Compound, Symmetry, Case, measured, Functional, Remark, Result
Al12WNb2Ti, "Cmm2, no. 35", "neutral vacancy on the niobium sublattice (V_Nb) (site 2 of 2), 48-atom cell", -, DFT (r2SCAN), -, mean radial shift ⟨Δr⟩ of the defect's first neighbours (negative if inward) -0.034 angstrom; maximum host-atom displacement 0.121 angstrom
PdBaAs, -, "slab cut parallel to the (11-20) plane, about 9 Å thick, with Pt for the outermost Pd", -, DFT (r2SCAN), -, calculated E_gap 0.0 eV
SnSbAs2, "R3m, no. 160", "bismuth substitutional on tin (Bi_Sn), 25% Bi", -, DFT (r2SCAN), -, mean density of states in a window of roughly ±0.4 eV centred on E_F 0.339 states/eV per atom
Fe2Se3, "R-3c, no. 167", -, -, v2-sregTM, -, mean density of states in a window of roughly ±0.4 eV centred on E_F 0.724 states/eV per atom
anti-rutile Ti2N, -, "hafnium substitutional on titanium (Hf_Ti), 25% Hf", -, DFT-PBEsol, -, mean density of states in a window of roughly ±0.4 eV centred on E_F 0.499 states/eV per atom
Zn3Zr3N, "Fd-3m, no. 227", "tin substitutional on zinc (Sn_Zn) (6-fold site), 1 in 12", -, TM, -, mean density of states in a window of roughly ±0.4 eV centred on E_F 0.623 states/eV per atom
ordered InAs0.4Sb0.6 (11-20), "R-3m, no. 166", 4.1 Å film, -, DFT-PBEsol, -, mean density of states in a window of roughly ±0.2 eV centred on E_F 0.301 states/eV per atom
Sn3U, "Pm-3m, no. 221", -, "a = 4.61 Å (Cu3Au type, polycrystal, 298 K, X-ray diffraction), density 9.95 g/cm³ (L12)", DFT-PBEsol, not the ground state, a-axis length 4.542 angstrom; volumetric mass density 10.53 g/cc; average nearest-neighbour interatomic distance 3.212 angstrom; minimum interatomic distance 3.212 angstrom